| formula | case | method | remark | defect-induced C 1s XPS binding energy shift in the initial-state approximation for the one atom of the higher-valued of 2 types located 2.7 Å from the center of the defect [eV] | defect-induced Si 2p BE shift in the initial-state approximation (one atom, 2.7 Å from the defect center) [eV] | initial-state C 1s core-level shift (CLS) in binding energy due to the defect for a single atom at 2.9 Å from its centre (lower in value of 2 inequivalent sites there) [eV] | defect-induced C 1s XPS binding energy shift in the initial-state approximation for the one atom of the higher-valued of 2 types located 2.9 Å from the center of the defect [eV] | defect-induced Si 2p BE shift in the initial-state approximation (one atom, 3.1 Å from the defect center) [eV] | mean initial-state C 1s core-level shift (CLS) in binding energy due to the defect for 2 atoms at 3.3 Å from its centre [eV] |
|---|---|---|---|---|---|---|---|---|---|
| SiO2 on the polar faces of 4H-SiC | interstitial C (charge +2; 2.3 Å into the 4H-SiC from the interface at the C face (000-1) of 4H-SiC; nearest its centre are C at 0.0 Å, C at 1.3 Å and C at 1.3 Å) in a stack | PBEsol on HSE06 geometries | atoms' shifts narrowly missed their lab check; one small model of the interface | 0.95 | 1.31 | 0.99 | 1.24 | 1.28 | 1.02 |